Calculated properties

According to GGA-PBEsol, hexagonal Al3Ag2Sr (space group P6/mmm) (remark: without LO-TO splitting) has a highest optical phonon frequency at Γ of 353 cm⁻¹.